DFT results

- ferroelectric orthorhombic hafnium oxide, interstitial magnesium diffusion, path: the lowest for long-range travel along one line, charge +2: r2SCAN meta-GGA (remark: not checked against measurements) lowest eigenvalue of the saddle-point elastic dipole tensor relative to the orientation-averaged ground state (positive for lattice expansion) -15.4 eV, middle principal value of the elastic dipole difference between the transition state and the orientational average of the ground state, positive for expansion -3.1 eV, largest eigenvalue of ΔP_ij = P_ij(saddle) − ⟨P_ij(ground state)⟩ averaged over orientations (positive for lattice expansion) 11.1 eV
- zircon-type ZrSiO4, migration of the Cl_O–V_O pair, path: the lowest for long-range travel, charge +3: DFT (PBEsol) (remark: not checked against measurements) lowest eigenvalue of the saddle-point elastic dipole tensor relative to the orientation-averaged ground state (positive for lattice expansion) -9.5 eV, middle principal value of the elastic dipole difference between the transition state and the orientational average of the ground state, positive for expansion 8.2 eV, largest eigenvalue of ΔP_ij = P_ij(saddle) − ⟨P_ij(ground state)⟩ averaged over orientations (positive for lattice expansion) 15.0 eV
- hcp Co (P63/mmc), Ru migration by the vacancy mechanism, path: the lowest for long-range travel, on Co's site, paired with a vacancy of Co: RPBE (remark: a rival form or path lies close; this method missed its lab check) lowest eigenvalue of the saddle-point elastic dipole tensor relative to the orientation-averaged ground state (positive for lattice expansion) -2.0 eV, middle principal value of the elastic dipole difference between the transition state and the orientational average of the ground state, positive for expansion 2.7 eV, largest eigenvalue of ΔP_ij = P_ij(saddle) − ⟨P_ij(ground state)⟩ averaged over orientations (positive for lattice expansion) 6.1 eV
- silicon-I, interstitial iron diffusion, path: the lowest for long-range travel, charge 0: r2SCAN meta-GGA (remark: this method missed its lab check) lowest eigenvalue of the saddle-point elastic dipole tensor relative to the orientation-averaged ground state (positive for lattice expansion) 2.3 eV, middle principal value of the elastic dipole difference between the transition state and the orientational average of the ground state, positive for expansion 4.0 eV, largest eigenvalue of ΔP_ij = P_ij(saddle) − ⟨P_ij(ground state)⟩ averaged over orientations (positive for lattice expansion) 5.2 eV
- zinc blende indium phosphide (No. 216), interstitial boron diffusion, path: the lowest for long-range travel, charge +1: DFT (PBEsol) (remark: a rival form or path lies close; the same calculation in r2SCAN missed its lab check) lowest eigenvalue of the saddle-point elastic dipole tensor relative to the orientation-averaged ground state (positive for lattice expansion) -4.6 eV, middle principal value of the elastic dipole difference between the transition state and the orientational average of the ground state, positive for expansion -0.4 eV, largest eigenvalue of ΔP_ij = P_ij(saddle) − ⟨P_ij(ground state)⟩ averaged over orientations (positive for lattice expansion) 1.0 eV
- 4H-silicon carbide, interstitial palladium diffusion, path: the lowest for long-range travel within one plane, charge 0: r2SCAN meta-GGA (remark: a rival form or path lies close; not checked against measurements) lowest eigenvalue of the saddle-point elastic dipole tensor relative to the orientation-averaged ground state (positive for lattice expansion) -10.6 eV, middle principal value of the elastic dipole difference between the transition state and the orientational average of the ground state, positive for expansion 6.1 eV, largest eigenvalue of ΔP_ij = P_ij(saddle) − ⟨P_ij(ground state)⟩ averaged over orientations (positive for lattice expansion) 15.2 eV
- anatase (titanium dioxide), interstitial aluminum diffusion, path: the lowest for long-range travel, charge +3: DFT (PBEsol) (remark: not checked against measurements) lowest eigenvalue of the saddle-point elastic dipole tensor relative to the orientation-averaged ground state (positive for lattice expansion) -4.1 eV, middle principal value of the elastic dipole difference between the transition state and the orientational average of the ground state, positive for expansion -1.1 eV, largest eigenvalue of ΔP_ij = P_ij(saddle) − ⟨P_ij(ground state)⟩ averaged over orientations (positive for lattice expansion) 4.8 eV
- hexagonal gallium nitride, migration of the Sc_Ga–V_Ga pair, path: the lowest for long-range travel within one plane, charge -3: DFT (PBEsol) (remark: a rival form or path lies close; not checked against measurements) lowest eigenvalue of the saddle-point elastic dipole tensor relative to the orientation-averaged ground state (positive for lattice expansion) -12.0 eV, middle principal value of the elastic dipole difference between the transition state and the orientational average of the ground state, positive for expansion 0.0 eV, largest eigenvalue of ΔP_ij = P_ij(saddle) − ⟨P_ij(ground state)⟩ averaged over orientations (positive for lattice expansion) 4.5 eV
- wurtzite aluminum nitride, interstitial phosphorus diffusion, path: the lowest for long-range travel, charge -1: r2SCAN meta-GGA (remark: not checked against measurements) lowest eigenvalue of the saddle-point elastic dipole tensor relative to the orientation-averaged ground state (positive for lattice expansion) -5.4 eV, middle principal value of the elastic dipole difference between the transition state and the orientational average of the ground state, positive for expansion -4.8 eV, largest eigenvalue of ΔP_ij = P_ij(saddle) − ⟨P_ij(ground state)⟩ averaged over orientations (positive for lattice expansion) 13.0 eV
- monoclinic gallium oxide, migration of the Zn_Ga–V_Ga pair, path: the lowest for long-range travel along one line, charge -4: DFT (PBEsol) (remark: the pair may not be bound; a rival form or path lies close; not checked against measurements) lowest eigenvalue of the saddle-point elastic dipole tensor relative to the orientation-averaged ground state (positive for lattice expansion) -7.8 eV, middle principal value of the elastic dipole difference between the transition state and the orientational average of the ground state, positive for expansion -0.1 eV, largest eigenvalue of ΔP_ij = P_ij(saddle) − ⟨P_ij(ground state)⟩ averaged over orientations (positive for lattice expansion) 13.6 eV
- ordered Hf0.5Zr0.5O2 (No. 7), interstitial lithium diffusion, an ordered alloy, path: the lowest for long-range travel along one line, charge +1: HSE06 hybrid DFT (remark: a rival form or path lies close; not checked against measurements) lowest eigenvalue of the saddle-point elastic dipole tensor relative to the orientation-averaged ground state (positive for lattice expansion) -5.9 eV, middle principal value of the elastic dipole difference between the transition state and the orientational average of the ground state, positive for expansion 0.6 eV, largest eigenvalue of ΔP_ij = P_ij(saddle) − ⟨P_ij(ground state)⟩ averaged over orientations (positive for lattice expansion) 5.3 eV
- cubic scandium oxide, migration of the C_O–V_O pair, path: the lowest for long-range travel, charge 0: DFT (PBEsol) (remark: a rival form or path lies close; not checked against measurements) lowest eigenvalue of the saddle-point elastic dipole tensor relative to the orientation-averaged ground state (positive for lattice expansion) 6.9 eV, middle principal value of the elastic dipole difference between the transition state and the orientational average of the ground state, positive for expansion 12.1 eV, largest eigenvalue of ΔP_ij = P_ij(saddle) − ⟨P_ij(ground state)⟩ averaged over orientations (positive for lattice expansion) 20.1 eV
- hexagonal lanthanum oxide (No. 164), migration of the Ti_La–V_La pair, path: the lowest for long-range travel within one plane, charge -2: DFT (PBEsol) (remark: not checked against measurements) lowest eigenvalue of the saddle-point elastic dipole tensor relative to the orientation-averaged ground state (positive for lattice expansion) 5.3 eV, middle principal value of the elastic dipole difference between the transition state and the orientational average of the ground state, positive for expansion 8.8 eV, largest eigenvalue of ΔP_ij = P_ij(saddle) − ⟨P_ij(ground state)⟩ averaged over orientations (positive for lattice expansion) 21.6 eV
- diamond (carbon), interstitial manganese diffusion, path: the lowest for long-range travel, charge +1: r2SCAN meta-GGA (remark: this method missed its lab check) lowest eigenvalue of the saddle-point elastic dipole tensor relative to the orientation-averaged ground state (positive for lattice expansion) -13.6 eV, middle principal value of the elastic dipole difference between the transition state and the orientational average of the ground state, positive for expansion 12.2 eV, largest eigenvalue of ΔP_ij = P_ij(saddle) − ⟨P_ij(ground state)⟩ averaged over orientations (positive for lattice expansion) 13.7 eV
- bixbyite indium oxide (No. 206), migration of the La_In–V_In pair, path: the lowest for long-range travel, charge -3: r2SCAN meta-GGA (remark: a rival form or path lies close; not checked against measurements) lowest eigenvalue of the saddle-point elastic dipole tensor relative to the orientation-averaged ground state (positive for lattice expansion) -3.5 eV, middle principal value of the elastic dipole difference between the transition state and the orientational average of the ground state, positive for expansion 3.9 eV, largest eigenvalue of ΔP_ij = P_ij(saddle) − ⟨P_ij(ground state)⟩ averaged over orientations (positive for lattice expansion) 10.1 eV
- rock salt magnesium oxide, migration of the In_Mg–V_Mg pair, path: the lowest for long-range travel, charge -1: r2SCAN meta-GGA (remark: a rival form or path lies close; not checked against measurements) lowest eigenvalue of the saddle-point elastic dipole tensor relative to the orientation-averaged ground state (positive for lattice expansion) -5.6 eV, middle principal value of the elastic dipole difference between the transition state and the orientational average of the ground state, positive for expansion -1.9 eV, largest eigenvalue of ΔP_ij = P_ij(saddle) − ⟨P_ij(ground state)⟩ averaged over orientations (positive for lattice expansion) 16.0 eV
- low quartz (silica), interstitial germanium diffusion, path: the lowest for long-range travel along one line, charge +2: DFT (PBEsol) (remark: not checked against measurements) lowest eigenvalue of the saddle-point elastic dipole tensor relative to the orientation-averaged ground state (positive for lattice expansion) -3.0 eV, middle principal value of the elastic dipole difference between the transition state and the orientational average of the ground state, positive for expansion -0.2 eV, largest eigenvalue of ΔP_ij = P_ij(saddle) − ⟨P_ij(ground state)⟩ averaged over orientations (positive for lattice expansion) 3.0 eV
- α-alumina, migration of the N_O–V_O pair, path: the lowest for long-range travel, charge -1: DD-r2SCAN (remark: a rival form or path lies close; not checked against measurements) lowest eigenvalue of the saddle-point elastic dipole tensor relative to the orientation-averaged ground state (positive for lattice expansion) 2.4 eV, middle principal value of the elastic dipole difference between the transition state and the orientational average of the ground state, positive for expansion 9.7 eV, largest eigenvalue of ΔP_ij = P_ij(saddle) − ⟨P_ij(ground state)⟩ averaged over orientations (positive for lattice expansion) 13.6 eV
- diamond-cubic Ge (Fd-3m), Ca migration by the interstitial mechanism, path: the lowest for long-range travel, charge +2: r2SCAN meta-GGA (remark: this method missed its lab check) lowest eigenvalue of the saddle-point elastic dipole tensor relative to the orientation-averaged ground state (positive for lattice expansion) -6.9 eV, middle principal value of the elastic dipole difference between the transition state and the orientational average of the ground state, positive for expansion 7.5 eV, largest eigenvalue of ΔP_ij = P_ij(saddle) − ⟨P_ij(ground state)⟩ averaged over orientations (positive for lattice expansion) 7.5 eV
- fcc rhodium, migration of the W_Rh–V_Rh pair, path: the lowest for long-range travel: RPBE (remark: a rival form or path lies close; the same calculation in PBEsol missed its lab check) lowest eigenvalue of the saddle-point elastic dipole tensor relative to the orientation-averaged ground state (positive for lattice expansion) -1.7 eV, middle principal value of the elastic dipole difference between the transition state and the orientational average of the ground state, positive for expansion 0.7 eV, largest eigenvalue of ΔP_ij = P_ij(saddle) − ⟨P_ij(ground state)⟩ averaged over orientations (positive for lattice expansion) 10.5 eV
- θ-tantalum nitride (No. 187), migration of the Si_Ta–V_Ta pair, path: the lowest for long-range travel within one plane: r2SCAN meta-GGA (remark: not checked against measurements) lowest eigenvalue of the saddle-point elastic dipole tensor relative to the orientation-averaged ground state (positive for lattice expansion) 4.4 eV, middle principal value of the elastic dipole difference between the transition state and the orientational average of the ground state, positive for expansion 6.0 eV, largest eigenvalue of ΔP_ij = P_ij(saddle) − ⟨P_ij(ground state)⟩ averaged over orientations (positive for lattice expansion) 15.3 eV
- BN (F-43m), Ru migration by the interstitial mechanism, path: the lowest for long-range travel, charge +1: HSE06 hybrid DFT (remark: a rival form or path lies close; not checked against measurements) lowest eigenvalue of the saddle-point elastic dipole tensor relative to the orientation-averaged ground state (positive for lattice expansion) -26.9 eV, middle principal value of the elastic dipole difference between the transition state and the orientational average of the ground state, positive for expansion 3.3 eV, largest eigenvalue of ΔP_ij = P_ij(saddle) − ⟨P_ij(ground state)⟩ averaged over orientations (positive for lattice expansion) 16.1 eV
- β-silicon nitride, migration of the P_N–V_N pair, path: the lowest for long-range travel along one line, charge +1: r2SCAN meta-GGA (remark: a rival form or path lies close; not checked against measurements) lowest eigenvalue of the saddle-point elastic dipole tensor relative to the orientation-averaged ground state (positive for lattice expansion) -7.6 eV, middle principal value of the elastic dipole difference between the transition state and the orientational average of the ground state, positive for expansion 3.7 eV, largest eigenvalue of ΔP_ij = P_ij(saddle) − ⟨P_ij(ground state)⟩ averaged over orientations (positive for lattice expansion) 13.2 eV
- hexagonal close-packed titanium, migration of the Zn_Ti–V_Ti pair, path: the lowest for long-range travel within one plane: RPBE (remark: a rival form or path lies close; the same calculation in PBEsol missed its lab check) lowest eigenvalue of the saddle-point elastic dipole tensor relative to the orientation-averaged ground state (positive for lattice expansion) -2.4 eV, middle principal value of the elastic dipole difference between the transition state and the orientational average of the ground state, positive for expansion -1.0 eV, largest eigenvalue of ΔP_ij = P_ij(saddle) − ⟨P_ij(ground state)⟩ averaged over orientations (positive for lattice expansion) 7.8 eV
- rutile GeO2 (P42/mnm), Mn migration by the interstitial mechanism, path: the lowest for long-range travel along one line, charge +3: DFT (PBEsol) (remark: the supercell may bias an open shell's anisotropy; not checked against measurements) lowest eigenvalue of the saddle-point elastic dipole tensor relative to the orientation-averaged ground state (positive for lattice expansion) -2.1 eV, middle principal value of the elastic dipole difference between the transition state and the orientational average of the ground state, positive for expansion 2.3 eV, largest eigenvalue of ΔP_ij = P_ij(saddle) − ⟨P_ij(ground state)⟩ averaged over orientations (positive for lattice expansion) 2.3 eV
- Cu (Fm-3m), O migration by the interstitial mechanism, path: the lowest for long-range travel: r2SCAN meta-GGA (remark: the same calculation in PBEsol missed its lab check) lowest eigenvalue of the saddle-point elastic dipole tensor relative to the orientation-averaged ground state (positive for lattice expansion) -4.5 eV, middle principal value of the elastic dipole difference between the transition state and the orientational average of the ground state, positive for expansion 4.8 eV, largest eigenvalue of ΔP_ij = P_ij(saddle) − ⟨P_ij(ground state)⟩ averaged over orientations (positive for lattice expansion) 4.8 eV
- hafnium silicate (No. 141), interstitial arsenic diffusion, path: the lowest for long-range travel along one line, charge -1: HSE06 hybrid DFT (remark: a rival form or path lies close; not checked against measurements) lowest eigenvalue of the saddle-point elastic dipole tensor relative to the orientation-averaged ground state (positive for lattice expansion) -12.5 eV, middle principal value of the elastic dipole difference between the transition state and the orientational average of the ground state, positive for expansion -3.6 eV, largest eigenvalue of ΔP_ij = P_ij(saddle) − ⟨P_ij(ground state)⟩ averaged over orientations (positive for lattice expansion) 13.3 eV
- rhombohedral LaAlO3 (R-3c), B migration by the interstitial mechanism, path: the lowest for long-range travel within one plane, charge +3: HSE06 hybrid DFT (remark: rough, as the host's stress is far from linear; a rival form or path lies close; depends on the cell's size; not checked against measurements) lowest eigenvalue of the saddle-point elastic dipole tensor relative to the orientation-averaged ground state (positive for lattice expansion) -14.0 eV, middle principal value of the elastic dipole difference between the transition state and the orientational average of the ground state, positive for expansion 4.1 eV, largest eigenvalue of ΔP_ij = P_ij(saddle) − ⟨P_ij(ground state)⟩ averaged over orientations (positive for lattice expansion) 25.6 eV
- W (Im-3m), Zn migration by the vacancy mechanism, path: the lowest for long-range travel, on W's site, paired with a vacancy of W: r2SCAN meta-GGA (remark: the same calculation in PBEsol missed its lab check) lowest eigenvalue of the saddle-point elastic dipole tensor relative to the orientation-averaged ground state (positive for lattice expansion) -3.6 eV, middle principal value of the elastic dipole difference between the transition state and the orientational average of the ground state, positive for expansion 4.6 eV, largest eigenvalue of ΔP_ij = P_ij(saddle) − ⟨P_ij(ground state)⟩ averaged over orientations (positive for lattice expansion) 5.5 eV
- Nb (Im-3m), C migration by the interstitial mechanism, path: the lowest for long-range travel: RPBE (remark: an unconfirmed saddle; the same calculation in PBEsol missed its lab check) lowest eigenvalue of the saddle-point elastic dipole tensor relative to the orientation-averaged ground state (positive for lattice expansion) -3.9 eV, middle principal value of the elastic dipole difference between the transition state and the orientational average of the ground state, positive for expansion 3.6 eV, largest eigenvalue of ΔP_ij = P_ij(saddle) − ⟨P_ij(ground state)⟩ averaged over orientations (positive for lattice expansion) 3.6 eV
- Mo (Im-3m), Zr migration by the vacancy mechanism, path: the lowest for long-range travel, on Mo's site, paired with a vacancy of Mo: DFT (PBEsol) (remark: this method missed its lab check) lowest eigenvalue of the saddle-point elastic dipole tensor relative to the orientation-averaged ground state (positive for lattice expansion) -4.5 eV, middle principal value of the elastic dipole difference between the transition state and the orientational average of the ground state, positive for expansion 1.3 eV, largest eigenvalue of ΔP_ij = P_ij(saddle) − ⟨P_ij(ground state)⟩ averaged over orientations (positive for lattice expansion) 2.8 eV
- IGZO (No. 10), interstitial lithium diffusion, with its cations ordered, path: the lowest for long-range travel along one line, charge +1: DFT (PBEsol) (remark: a rival form or path lies close; not checked against measurements) lowest eigenvalue of the saddle-point elastic dipole tensor relative to the orientation-averaged ground state (positive for lattice expansion) -1.4 eV, middle principal value of the elastic dipole difference between the transition state and the orientational average of the ground state, positive for expansion 3.7 eV, largest eigenvalue of ΔP_ij = P_ij(saddle) − ⟨P_ij(ground state)⟩ averaged over orientations (positive for lattice expansion) 5.3 eV